rhombohedral TaNbC$_2$ [R$\bar{3}$m] by DFT (r2SCAN) => DOS within ~0.4 eV of E$_F$ 0.329 states/eV per atom
AgAlSb4O12 [P2/m], neutral F interstitial, 36-atom cell, from the pure elements by DFT (r2SCAN) (remark: doubtful: it includes the strain energy of another functional's geometry) => defect formation energy -1.2 eV
LiAgAu2I8 [P-1], neutral I vacancy (next to 1 Au and 2 Li), 24-atom cell by PBE+D3(BJ) => avg. 1NN radial relaxation around the defect (+ outward, − inward) 0.239 Å, largest host-atom relaxation distance 0.444 Å
trigonal Ga$_6$P$_5$N [P31m] by MACE-MPA-0 (machine-learned potential) => formation energy per atom -0.4 eV/atom